PBEsol gives Ba2SrAs2 in P-3m1 (remark: without LO-TO splitting) a highest phonon wavenumber at q = 0 (without LO–TO splitting) of 144 cm-1.